We ran r2SCAN on a Ga atom (bonded to 4 O; 3.31 Å from the defect) at an O vacancy holding one H (charge -1; as H on metal; the missing O was bonded to 3 In; nearest metals In at 1.9 Å, In at 2.0 Å, In at 2.4 Å, In at 3.0 Å and Ga at 3.5 Å) in amorphous multicomponent oxide with In, Ga and Zn cations in a mole ratio of 3:2:1 (remark: not checked against measurements; a learned potential made the glass; metals trap two of the electrons, and in HSE06 such forms are almost never as stable as charge +1; without the cell's charged background, about 0.2 eV higher per unit of positive charge; with the core hole its sign may differ) and found that its initial-state Ga 1s binding-energy shift (relative to its element's mean in the defect-free film) is 0.10 eV and its initial-state Ga 1s binding-energy shift (relative to the same atom without the defect) is 0.03 eV. We ran r2SCAN on a Ga atom (bonded to 4 O; 3.77 Å from the defect) at interstitial H (charge -1; as H on metal; nearest metals Ga at 1.6 Å, Zn at 1.7 Å, Zn at 2.7 Å, Ga at 2.7 Å and Ga at 3.2 Å) in amorphous Ga-Zn oxide (Ga:Zn = 1:1) (remark: not checked against measurements; a learned potential made the glass; usually not the lowest form at this charge; includes a lasting rearrangement of the glass; without the cell's charged background, about 0.2 eV higher per unit of positive charge; with the core hole its sign may differ) and found that its initial-state Ga 1s binding-energy shift (relative to its element's mean in the defect-free film) is 0.16 eV and its initial-state Ga 1s binding-energy shift (relative to the same atom without the defect) is 0.10 eV. We ran r2SCAN on a Ga atom (bonded to 4 O; 2.46 Å from the defect) at interstitial H (charge +1; as a hydroxyl; nearest metals Ga at 2.4 Å, Ga at 2.5 Å, Ga at 2.5 Å, Ga at 2.6 Å and Ga at 3.0 Å) in Ga₂O₃ in the amorphous phase (remark: not checked against measurements; a learned potential made the glass; without the cell's charged background, about 0.2 eV higher per unit of positive charge; with the core hole its sign may differ) and found that its initial-state Ga 1s binding-energy shift (relative to its element's mean in the defect-free film) is -0.03 eV and its initial-state Ga 1s binding-energy shift (relative to the same atom without the defect) is 0.12 eV. We ran r2SCAN on a Ga atom (bonded to 4 O; 3.28 Å from the defect) at an O vacancy holding two H (charge 0; as two H on metals; the missing O was bonded to 2 Ga and 1 Zn; nearest metals Ga at 1.7 Å, Ga at 1.9 Å, Zn at 2.0 Å, Zn at 3.0 Å and Ga at 3.1 Å) in amorphous Ga-Zn mixed oxide with a molar Ga-to-Zn ratio of 2:1 (remark: not checked against measurements; a learned potential made the glass; with the core hole its sign may differ) and found that its initial-state Ga 1s binding-energy shift (relative to its element's mean in the defect-free film) is -0.43 eV and its initial-state Ga 1s binding-energy shift (relative to the same atom without the defect) is -0.08 eV. When a Ga atom (neighbours O at 1.84, 1.88, 2.05 and 2.08 Å; H at 1.63 Å; nearest metal Zn at 2.89 Å; 1.63 Å from the defect) at an O vacancy holding two H (charge 0; as two H on metals; the missing O was bonded to 2 Ga and 2 Zn; nearest metals Zn at 1.9 Å, Ga at 2.0 Å, Ga at 2.1 Å, Zn at 2.4 Å and Zn at 3.4 Å) in amorphous multicomponent oxide with In, Ga and Zn cations in a mole ratio of 1:3:2 is calculated with r2SCAN (remark: not checked against measurements; a learned potential made the glass; with the core hole its sign may differ), the initial-state Ga 1s binding-energy shift (relative to its element's mean in the defect-free film) is 0.14 eV and the initial-state Ga 1s binding-energy shift (relative to the same atom without the defect) is 0.13 eV. When a Ga atom (bonded to 5 O; 3.67 Å from the defect) at an O vacancy (charge 0; the missing O was bonded to 3 Ga; nearest metals Ga at 1.5 Å, Ga at 2.0 Å, Ga at 2.1 Å, In at 3.5 Å and Ga at 3.7 Å) in amorphous In-Ga mixed oxide with a molar In-to-Ga ratio of 1:5 is calculated with r2SCAN (remark: not checked against measurements; a learned potential made the glass; with the core hole its sign may differ), the initial-state Ga 1s binding-energy shift (relative to its element's mean in the defect-free film) is -0.36 eV and the initial-state Ga 1s binding-energy shift (relative to the same atom without the defect) is -0.04 eV. We ran r2SCAN on a Ga atom (bonded to 4 O; 3.88 Å from the defect) at an O vacancy holding one H (charge +1; as H on metal; the missing O was bonded to 2 Ga and 1 Zn; nearest metals Ga at 1.6 Å, Zn at 2.3 Å, Ga at 2.8 Å, Ga at 2.8 Å and Ga at 3.2 Å) in amorphous Ga-Zn mixed oxide with a molar Ga-to-Zn ratio of 5:1 (remark: not checked against measurements; a learned potential made the glass; without the cell's charged background, about 0.2 eV higher per unit of positive charge; with the core hole its sign may differ) and found that its initial-state Ga 1s binding-energy shift (relative to its element's mean in the defect-free film) is 0.24 eV and its initial-state Ga 1s binding-energy shift (relative to the same atom without the defect) is 0.14 eV. When a Ga atom (bonded to 4 O; 3.81 Å from the defect) at an O vacancy with two H 2.2 and 4.7 Å away (charge +2; as one H on metal and a hydroxyl; the missing O was bonded to 2 In, 1 Ga and 1 Zn; the metals nearest to the vacant site are Zn at 2.0 Å, Ga at 2.1 Å, In at 2.5 Å, In at 2.9 Å and Ga at 3.2 Å) in amorphous multicomponent oxide with In, Ga and Zn cations in a mole ratio of 1:2:1 is calculated with r2SCAN (remark: not checked against measurements; a learned potential made the glass; without the cell's charged background, about 0.2 eV higher per unit of positive charge; with the core hole its sign may differ), the initial-state Ga 1s binding-energy shift (relative to its element's mean in the defect-free film) is -0.08 eV and the initial-state Ga 1s binding-energy shift (relative to the same atom without the defect) is -0.06 eV.